First-principles data

* ordered ZnZr0.5Ti0.5N2 in Pc: derived from HSE06, and from the study of doping limits (r2SCAN, against HSE06's band edges) span between the two doping limits 1.03 eV
* (102)-oriented CuInTe2 surface in I-42d: r²SCAN surface energy 0.38 J/m²
* spinel CdCr2Se4 in Fd-3m: r²SCAN formation energy -0.84 eV per atom
* (001)-oriented AlCuLiMg surface in I-4m2: r²SCAN surface energy 1.06 J/m²
* Pd2PtSb3 in P6322: r²SCAN density 10.34 g/cm³, energy above competing phases 55 meV/atom, cohesive energy 4.02 eV/atom, states at Fermi level 0.45 per eV per atom
* GaSn2TaO6 in R3: r²SCAN density 5.84 g/cm³, energy above competing phases 56 meV/atom, cohesive energy 5.56 eV/atom
* OReTc3 in P-3m1: r²SCAN volume 13.5 Å³ per atom
* shandite-type Pb2Pd3S2, compare: structure: PBEsol against the same structure relaxed again energy in PBEsol above the lower structure in its try's report 9 meV per atom